DFT results

At the r²SCAN level, the Al–N complex (AlLa–NO) in hexagonal La₂O₃ (charge -1, at a 4-fold site of O, C1 but nearly Cs symmetry, local vibrational mode: the 3rd highest of 4) shows a share of the mode's kinetic energy (on the defect's Al) of 0.38, a share of the mode's kinetic energy (on an O 1.82 Å from the defect's Al, the higher in share of 2 such) of 0.35, a share of the mode's kinetic energy (on an O 1.82 Å from the defect's Al, the lower in share of 2 such) of 0.14 and an angle of the motion from the c axis (for the defect's Al) of 86 degrees. At the r²SCAN level, N on O's site next to a vacancy of Zn in wurtzite ZnO (P63mc) (charge +1, C1 symmetry, local vibrational mode: the highest of 3, mainly a stretch of O-N) (remark: the defect's name may not fit its relaxed structure) shows a share of the mode's kinetic energy (on the defect's N) of 0.52, a share of the mode's kinetic energy (on an O 1.24 Å from the defect's N) of 0.48 and an angle of the motion from the c axis (for the defect's N) of 75 degrees.